4H-SiC, defect pair of a Sc dopant on a Si site and a Ti dopant on a Si site (Sc_Si–Ti_Si), 4H polytype, charge 0, spin 1/2, on the quasi-cubic site of Si and the quasi-cubic site of Si, about C1 symmetry, nucleus: Si with 4 C at 1.86 to 1.88 Å, 1.86 Å from the atom with the most spin, mean of 2 alike / HSE06 hybrid DFT (remark: the isotropic part lacks core polarization) / smallest-magnitude principal value of the ²⁹Si hyperfine tensor 27.7 MHz / ²⁹Si hyperfine parameter A_2 (principal values ordered by magnitude) 28.4 MHz / ²⁹Si principal hyperfine coupling constant of largest magnitude 29.7 MHz